{"formula": "bond-breaking step (CH3)3CNH2* → CH3C(CH2)(CH3)NH2* + hydrogen adatom on molybdenum (110) with a preadsorbed CO density of 10.7 nm⁻²", "case": "supercell area of 1.12 nm²", "xc": "rev-vdW-DF2", "remark": "this method missed its lab check on clean surfaces' barriers; it binds differently on the clean surface", "energy of the transition state less that on the clean surface, both relative to the gas [eV]": 1.00}
{"formula": "reaction Si3H8* → SiH3SiH2SiH2* + H* on Si-terminated IrSi(011) (axes b < a < c) precovered with 4.4 PF3 per nm²", "case": "supercell area of 1.57 nm²", "xc": "r²SCAN+rVV10//rev-vdW-DF2", "remark": "the same calculation in rev-vdW-DF2 missed its lab check on clean surfaces' barriers", "activation barrier from the adsorbed reactant [eV]": 0.76, "reverse activation barrier from the separately adsorbed products [eV]": 1.95, "energy of the transition state relative to the gas-phase reactant [eV]": 0.34}
{"formula": "antipolar orthorhombic ZrO2 (space group Pbca) with substitutional calcium at 3.12% of cation sites, charge-compensating vacancies at 1.56% of O sites and uncompensated vacancies at another 3.12% of O sites", "case": "zero pressure, one Zr31CaO61 SQS", "xc": "PBEsol", "remark": "not checked against measurements", "shortest edge of the pseudocubic cell [Å]": 5.025, "middle edge of the pseudocubic cell [Å]": 5.072, "longest edge of the pseudocubic cell [Å]": 5.247}
{"formula": "wurtzite-type ZnO with sodium substituted on 25% and aluminum on 25% of the cation sites", "case": "zero stress, single Zn24Na12Al12O48 SQS, homogeneous polarization switching via the nonpolar h-BN-like phase", "xc": "PBEsol", "remark": "not checked against measurements", "switching barrier [meV per formula unit]": 52.7, "energy of the reversed state relative to the start, with the dopants left in place [meV per formula unit]": -9.5, "spontaneous polarization (half the charge switched along c) [μC/cm²]": 79.0}
{"formula": "bare WC(0001), ending in W", "case": "ordered monolayer of the phosphonic acid C18H39O3P (R-PO(OH)2 → RPO3H* + ½ H2, R = octadecyl), Γ = 3.9 molecules nm⁻², 2/cell", "xc": "optB88-vdW on rev-vdW-DF2 geometries", "remark": "this kind of calculation missed its lab check; such changes were mostly too negative; noisy by about 0.05 eV", "change in work function on coating [eV]": -2.80}
{"formula": "SiO2(101) surface (α-cristobalite) bearing 4.9 OH/nm² as single silanols", "case": "reaction O-Cu(dmap)* + H2O → O-Cu(OH)* + Hdmap (co-reactant's ligand exchange; following O-H* + Cu(dmap)2 → O-Cu(dmap)* + Hdmap; the grafted Cu is bonded to one O and one OH of the surface; dmap = 1-dimethylamino-2-propoxo), 1.63 nm² supercell", "xc": "transition-state theory on HSE06-D3(BJ)//r²SCAN+rVV10 with a CCSD(T) cluster correction", "remark": "r2SCAN+rVV10 missed its lab check on barriers; the products lie above the transition state; the reference surface relaxed to a lower form", "log10 of the rate constant of crossing the barrier in s⁻¹ (from the adsorbed state, 300 °C)": 4.4, "log10 of the rate constant of crossing the barrier in s⁻¹ (from the adsorbed state, 400 °C)": 5.7}
{"formula": "reaction HCl* → Cl* + H* on Si-terminated NbSi2(10-12) precovered with 13.7 O per nm²", "case": "supercell area of 1.53 nm²", "xc": "RPBE//rev-vdW-DF2", "remark": "not checked against measurements; the surface itself rearranges; the layer rearranges into a lower form than its reference; an adsorbed state may be short-lived; only a state on top of the layer, and a chemisorbed one may have been missed; the layer has a lower arrangement that the search missed; may include a further rebuilding of the surface", "reaction energy (each species adsorbed separately) [eV]": -2.09}
{"formula": "amorphous In-Ga-Zn-O (In:Ga:Zn = 2:1:2)", "case": "In atom (bonded to 5 O; 3.65 Å from the defect) at an O vacancy with one H 3.2 Å away (charge -1; as H on metal; the missing O was bonded to 1 In, 1 Ga and 2 Zn; the metals nearest to the vacant site are Ga at 1.5 Å, In at 1.9 Å, Zn at 2.2 Å, In at 3.0 Å and In at 3.6 Å)", "xc": "HSE06 on r²SCAN geometries", "remark": "such values missed their lab check, which had only other elements; a learned potential made the glass; metals trap two of the electrons, and in HSE06 such forms are almost never as stable as charge +1", "quadrupole coupling C_Q of ¹¹⁵In [MHz]": 272}
{"formula": "CH3 adsorbed on Si-terminated PtSi(011) (axes b < a < c) precovered with 5.1 F per nm²", "case": "1.58 nm² cell", "xc": "optB88-vdW//rev-vdW-DF2", "remark": "the same calculation in rev-vdW-DF2 missed its lab check on clean surfaces; the surface itself rearranges; the layer rearranges into a higher form than its reference, and a lower one may exist", "adsorption energy (negative if bound) [eV]": -2.22, "change in adsorption energy from the clean surface (positive if weaker) [eV]": 0.77}
{"formula": "CHCHCO* → CHCHC* + O* on Ir(100)", "xc": "rev-vdW-DF2", "remark": "this method missed its lab check", "activation barrier from the adsorbed reactant [eV]": 0.88}
{"formula": "gaseous GaMe(NEt2)", "case": "name: (diethylamido)(methyl)gallium", "xc": "binary-encounter-Bethe (BEB) theory on G0W0 levels//ωB97X-D3(BJ)", "remark": "not checked against measurements", "electron-impact ionization rate coefficient (Maxwellian electrons, kT = 2 eV) [m³/s]": 9.6e-16, "electron-impact ionization rate coefficient (Maxwellian electrons, kT = 3 eV) [m³/s]": 5.9e-15, "electron-impact ionization rate coefficient (Maxwellian electrons, kT = 5 eV) [m³/s]": 3.2e-14, "electron-impact ionization rate coefficient (Maxwellian electrons, kT = 10 eV) [m³/s]": 1.6e-13}
{"formula": "Ti(N(CH3)2)2Cl2 adsorbed on Al-terminated Al3Ti(110) precovered with 17.1 H per nm²", "case": "supercell area of 1.4 nm²", "xc": "r²SCAN+rVV10//rev-vdW-DF2", "remark": "the same calculation in rev-vdW-DF2 missed its lab check on clean surfaces; the layer rearranges into a higher form than its reference, and a lower one may exist; the search may have missed a lower arrangement of the layer", "adsorption energy (negative if bound) [eV]": -1.54, "change in adsorption energy from the clean surface (positive if weaker) [eV]": 0.77}